r2SCAN gives Hf2SiN4 (Fd-3m) an atomic volume of 12 Å3/atom.